Ba3Ti2O7 (Imm2, no. 44) was studied in r2SCAN meta-GGA, where its theoretical E_g equals 2.5 eV. Within vdW-DF2, Si3CO8 (C2, no. 5) is found to have an enthalpy of formation of -2.3 eV/atom. NiAg2In3 (P3m1) was studied in r2SCAN meta-GGA, where its enthalpy of formation equals 0.1 eV/atom. HfTiSnS6 (R-3) (R-3 order with 100% unlike pairs) was studied in rev-vdW-DF2, where its average volume per atom equals 22 Å^3/atom. SrTi3O7 (P21/m, no. 11) (-1% uniaxial strain along [100]) was studied in AM05, where its theoretical E_g equals 2.5 eV. Within HSE06 hybrid DFT, In2Si2S5O (Cm, no. 8) (on the lattice of Al2Si2S5O) is found to have a mean NN distance of 2.010 Å and an In-site bond distance averaged over the first neighbor shell of 2.175 Å. Within r2SCAN meta-GGA, In3Al2As2Sb3 (R3m) (-3% biaxial strain in the (0001) plane) is found to have an energy relative to the unstrained structure of 19.41 meV per atom and an average in-plane stress (tensile positive) of -3.556 GPa. Within TM, CaPdPO6 (P312, no. 149) (-2.4% biaxial strain in the (0001) plane) is found to have an energy relative to the unstrained structure of 14.61 meV per atom and an average in-plane stress (tensile positive) of -8.346 GPa. MgLiCuSnSTe3 (P1, no. 1) was studied in r2SCANh, where its theoretical smallest valence-to-conduction band gap at the same k-point equals 1.417 eV and its 50th-percentile optical transition energy equals 5.026 eV. Within r2SCAN meta-GGA, RhAuCu4 (Pmmm, no. 47) (-3% biaxial strain in the (001) plane) is found to have a d_max from Au to its first coordination shell of 2.916 Å and a strain perpendicular to the (001) plane of 4.752 %. PuCoC2 (Amm2, no. 38) (+0.75% biaxial strain in the (001) plane) was studied in PBEsol+SOC, where its theoretical E_g equals 0.0 eV. niobium disulfide (R-3m, no. 166) was studied in GFN1-xTB (tight binding), where its density of states within about 0.2 eV of the Fermi energy equals 1.083 states/eV per atom and its Fermi velocity averaged over the Fermi surface equals 1.952 10⁵ m/s. Within CAM-B3LYP, Mg2CdHg2Te5 (C222) is found to have a theoretical E_g of 3.9 eV. Within r2SCAN meta-GGA, Ba3TiAl2O9 (P-3m1, no. 164) (on the lattice of Sr3TiAl2O9) is found to have a mean NN distance of 2.067 Å and an average of the 12 shortest interatomic distances from the Ba site of 2.713 Å. Ta4Ag (I4/m, no. 87) was studied in r2SCAN+SOC, where its average volume per atom equals 18 Å^3/atom. Within GGA-PBEsol, Nb15V (Cmmm) (+4.5% shear strain between [001] and [100]) is found to have a density of states within about 0.4 eV of the Fermi energy of 1.377 states/eV per atom and a tangential stress of 0.960 GPa. Within GGA-PBEsol, Mg4Rh8Al3Si (Pm-3m) is found to have an enthalpy of formation of -0.8 eV/atom. chalcopyrite cadmium tin arsenide (I-42d, no. 122) (-1.5% biaxial strain in the (001) plane) was studied in HSE06 hybrid DFT, where its theoretical smallest valence-to-conduction band gap at the same k-point equals 0.358 eV, its energy relative to the unstrained structure equals 3.631 meV per atom and its average in-plane stress (tensile positive) equals -1.329 GPa. Experiment gives unstrained CdSnAs2 (chalcopyrite, I-42d) a band gap of 0.26 eV (0 K). Within MACE-MPA-0 (machine-learned potential), SrSnOSe2 (P212121, no. 19) is found to have an enthalpy of formation of -1.4 eV/atom. Within DFT-LDA, TlMgSbBr6 (P312, no. 149) is found to have a direction-averaged hole mass m_h (harmonic mean) of 1.737 mₑ. Within GLLB-SC, barium zincate (P3121, no. 152) (+2% uniaxial strain along [0001], other dimensions held) is found to have a theoretical smallest valence-to-conduction band gap at the same k-point of 4.661 eV. Within r2SCAN+rVV10, SnGe6Se3Te4 (R3m) is found to have an average volume per atom of 26 Å^3/atom. ordered Ga0.4Al0.6N (I4/mmm, no. 139) was studied in OFR2, where its average volume per atom equals 9 Å^3/atom. Within r2SCAN+rVV10, Sn2WMoTe8 (P3m1) is found to have a ρ_calc of 7.476 g/cm3, a mean NN distance of 2.882 Å, a lattice parameter a of 3.656 Å, a c of 29.51 Å and an average of the 3 shortest interatomic distances from the Te site of 2.882 Å.